Computed values

* Pb5CdSeTe5 in P3m1: PET-OMAD-S (machine-learned potential) (remark: without LO-TO splitting) highest Γ-point phonon frequency 128 1/cm